Within HSE06, Ca$_{3}$Zn$_{2}$CdS$_{3}$Se$_{3}$ (No. 8) is found to have a Ca-site bond length averaged over the 4 nearest neighbours of 2.782 Å.
CaZn$_{3}$O$_{4}$ (No. 8) was studied in r2SCAN, where its Ca-site bond length averaged over the 4 nearest neighbours equals 2.179 Å.